Calculated properties

With MACE-MPA-0 (machine-learned potential), we obtain for a neutral vacant N site (Va(N)) (next to 4 Al) in Al2GaN3 in I-4m2 (54-atom supercell, referenced to the pure elements) a formation energy of 5.53 eV. With r²SCAN, we obtain for a neutral Sc vacancy (12-fold site) in Sc8Se in P-62m (27-atom cell, Se-rich) a formation energy of 1.47 eV. With r2SCAN+SOC, we obtain for neutral antisite Al on the N sublattice (Al(N)) in Al3Y9N2 in P-3m1 (28-atom supercell, referenced to the pure elements) (remark: doubtful: it includes the strain energy of another functional's geometry) a formation energy of 7.59 eV. Calculations on neutral antisite Fe on the Mo sublattice (Fe(Mo)) in Mo2FeKO8 in P-3 (36-atom supercell, referenced to the pure elements) with GGA-PBEsol (remark: doubtful: two programs disagree under PBEsol) yield a formation energy of 4.86 eV. With GGA-PBEsol, we obtain for a neutral Al vacancy (site 1 of 2) in V12MnAl3 in Pmmm (32-atom cell, from the pure elements) a formation energy of 3.84 eV. Calculations on the neutral La self-interstitial (La(i)) in Ga3FeLa3Ge2 in P31m (27-atom supercell, referenced to the pure elements) with r2SCAN+rVV10 (remark: doubtful: it includes the strain energy of another functional's geometry) yield a formation energy of 1.96 eV. Calculations on neutral antisite Ir on the Pt sublattice (Ir(Pt)) (next to 8 Al and 4 Ir) in Al3Pt2Ir in I4/mmm (24-atom supercell, referenced to the pure elements) with r²SCAN yield a formation energy of 0.02 eV. Calculations on a neutral vacant Lu site (Va(Lu)) (17-fold site) in Lu5Si3O in Fmmm (36-atom supercell, referenced to the pure elements) with r2SCAN+D4 yield a formation energy of 2.43 eV.